Calculated properties

Bi₂₅RhMg₂₄Li₂Na₂₆ [P2, monoclinic] | r2SCAN meta-GGA (remark: the magnetic order is undecided) | maximum on-site magnetic moment 0.78 Bohr magnetons | magnetisation μ_0M 0.01 T | magnitude of the spin polarization at the Fermi level 0.00 % | energy advantage of parallel spin alignment over the best alternative arrangement 0.0 meV per magnetic atom